SnGe₅Si₂ [P3m1, no. 156], neutral Ge on the Si site (site 1 of 2), 32 atoms/cell / DFT (PBEsol) / average outward displacement of the defect's nearest neighbors: 0.036 Å / largest atomic shift in the host crystal: 0.037 Å
TaNbAl6 [C2/m], neutral Nb-on-Al antisite (next to 8 Al, 1 Nb and 3 Ta), 24-atom cell / DFT (PBE) / average outward displacement of the defect's nearest neighbors: -0.003 Å / largest atomic shift in the host crystal: 0.051 Å
Ga6AsSb5 [P3m1], neutral As-on-Ga antisite (site 1 of 6), 36-atom cell / DFT-LDA / average outward displacement of the defect's nearest neighbors: 0.122 Å / largest atomic shift in the host crystal: 0.182 Å
Al₂CS [R3̄m, no. 166], neutral C monovacancy, 28 atoms/cell / DFT (PBEsol) / average outward displacement of the defect's nearest neighbors: 0.135 Å / largest atomic shift in the host crystal: 0.135 Å
Ga3AlSb4 [Cm], neutral Ga-on-Al antisite (site 1 of 2), 32-atom cell / DFT (PBEsol) / average outward displacement of the defect's nearest neighbors: -0.013 Å / largest atomic shift in the host crystal: 0.017 Å
In₅P₃As₂ [Cm, no. 8], neutral P monovacancy (site 1 of 2), 30 atoms/cell / r2SCAN meta-GGA / average outward displacement of the defect's nearest neighbors: -0.240 Å / largest atomic shift in the host crystal: 0.420 Å
IrPtGeSi [Pmc2₁, no. 26], neutral Ir on the Si site, 32 atoms/cell / DFT (PBEsol) / average outward displacement of the defect's nearest neighbors: 0.047 Å / largest atomic shift in the host crystal: 0.271 Å
KHg₂ [Imma, no. 74], neutral Hg monovacancy, 24 atoms/cell / r2SCAN meta-GGA / average outward displacement of the defect's nearest neighbors: -0.008 Å / largest atomic shift in the host crystal: 0.096 Å
orthorhombic PdSe₂, neutral Se monovacancy, 24 atoms/cell / rVV10 / average outward displacement of the defect's nearest neighbors: -0.020 Å / largest atomic shift in the host crystal: 0.218 Å
HfO₂ [P4₂/nmc, no. 137], neutral Hf monovacancy, +3% biaxial strain in the (001) plane, 24-atom supercell / DFT (PBEsol) / average outward displacement of the defect's nearest neighbors: 0.148 Å / largest atomic shift in the host crystal: 0.223 Å
Heusler VCo₂Al, neutral vanadium monovacancy, 32 atoms/cell / r2SCAN meta-GGA / average outward displacement of the defect's nearest neighbors: 0.075 Å / largest atomic shift in the host crystal: 0.075 Å
Mn₂ZrTiO₆ [R3, no. 146], neutral Mn on the Ti site, 40 atoms/cell / DFT (PBEsol) / average outward displacement of the defect's nearest neighbors: -0.022 Å / largest atomic shift in the host crystal: 0.078 Å
CsOs₂O₆ [I4₁/amd, no. 141], neutral Cs monovacancy, 36 atoms/cell / DFT (PBE) / average outward displacement of the defect's nearest neighbors: 0.045 Å / largest atomic shift in the host crystal: 0.158 Å
K2TaNbO6 [P4/mmm], neutral Nb-on-Ta antisite, 40-atom cell / DFT (PBEsol) / average outward displacement of the defect's nearest neighbors: -0.002 Å / largest atomic shift in the host crystal: 0.005 Å
TaMoS₄ [P6̄m2, no. 187], neutral Ta on the Mo site, 24 atoms/cell / PBE+D3(BJ) / average outward displacement of the defect's nearest neighbors: 0.027 Å / largest atomic shift in the host crystal: 0.029 Å
LiPd₂Sn [Fm3̄m, no. 225], neutral Sn on the Li site, 32 atoms/cell / r2SCAN meta-GGA / average outward displacement of the defect's nearest neighbors: -0.016 Å / largest atomic shift in the host crystal: 0.099 Å
CaBe₂Ge₂ [P4/nmm, no. 129], neutral Ge monovacancy (5-fold site), 30 atoms/cell / DFT (PBEsol) / average outward displacement of the defect's nearest neighbors: 0.088 Å / largest atomic shift in the host crystal: 0.091 Å
hcp Al [P63/mmc], neutral Al vacancy, under -2.4% of biaxial strain in the (0001) plane, 36-atom cell / DFT (PBE) / average outward displacement of the defect's nearest neighbors: -0.037 Å / largest atomic shift in the host crystal: 0.045 Å
In3AlO6 [R3], neutral Al-on-In antisite (site 2 of 3), 40-atom cell / DFT (PBE) / average outward displacement of the defect's nearest neighbors: -0.182 Å / largest atomic shift in the host crystal: 0.246 Å
PtTe [R3̄m, no. 166], neutral Pt monovacancy, 28 atoms/cell / DFT (PBE) / average outward displacement of the defect's nearest neighbors: -0.215 Å / largest atomic shift in the host crystal: 0.651 Å
GeSiC₂ [P3m1, no. 156], neutral C monovacancy (next to 4 Ge), -1% biaxial strain in the (0001) plane, 32-atom supercell / DFT (PBEsol) / average outward displacement of the defect's nearest neighbors: -0.033 Å / largest atomic shift in the host crystal: 0.049 Å
Y₃SiF₅ [P6̄2m, no. 189], neutral F monovacancy (2-fold site), 27 atoms/cell / DFT (PBEsol) / average outward displacement of the defect's nearest neighbors: 0.111 Å / largest atomic shift in the host crystal: 0.210 Å
InGa2AlO6 [R3], neutral Ga-on-In antisite, 40-atom cell / DFT (PBEsol) / average outward displacement of the defect's nearest neighbors: -0.111 Å / largest atomic shift in the host crystal: 0.152 Å
CdMgSSe [R3m, no. 160], neutral S monovacancy, 28 atoms/cell / DFT (PBE) / average outward displacement of the defect's nearest neighbors: -0.281 Å / largest atomic shift in the host crystal: 0.492 Å
HfTaCr4N6 [P3m1], neutral Hf-on-Ta antisite, 48-atom cell / DFT (PBE) (remark: not the ground state) / average outward displacement of the defect's nearest neighbors: 0.027 Å / largest atomic shift in the host crystal: 0.029 Å
YSc₂InN₄ [R3m, no. 160], neutral Y monovacancy, 32 atoms/cell / DFT (PBEsol) / average outward displacement of the defect's nearest neighbors: 0.131 Å / largest atomic shift in the host crystal: 0.153 Å
MoSTe [P3̄m1, no. 164], neutral Te monovacancy (site 1 of 2), 36 atoms/cell / PBE+D3(BJ) / average outward displacement of the defect's nearest neighbors: -0.083 Å / largest atomic shift in the host crystal: 0.097 Å
GeSi₂C₂Sn [P3m1, no. 156], neutral Ge monovacancy, 24 atoms/cell / r2SCAN meta-GGA / average outward displacement of the defect's nearest neighbors: -0.395 Å / largest atomic shift in the host crystal: 0.447 Å
TiW [Cmmm], neutral W vacancy, 32-atom cell / DFT (PBE) / average outward displacement of the defect's nearest neighbors: -0.101 Å / largest atomic shift in the host crystal: 0.196 Å
Mo₃TlTe₃ [P6₃/m, no. 176], neutral Te on the Tl site, 28 atoms/cell / DFT (PBEsol) / average outward displacement of the defect's nearest neighbors: -0.024 Å / largest atomic shift in the host crystal: 0.118 Å
L21 Ru₂FeSn, neutral Ru monovacancy, 32 atoms/cell / DFT (PBEsol) / average outward displacement of the defect's nearest neighbors: -0.087 Å / largest atomic shift in the host crystal: 0.160 Å
AlB2-type CrB2 [P6/mmm], neutral Cr vacancy, 24-atom cell / DFT (PBEsol) / average outward displacement of the defect's nearest neighbors: -0.036 Å / largest atomic shift in the host crystal: 0.040 Å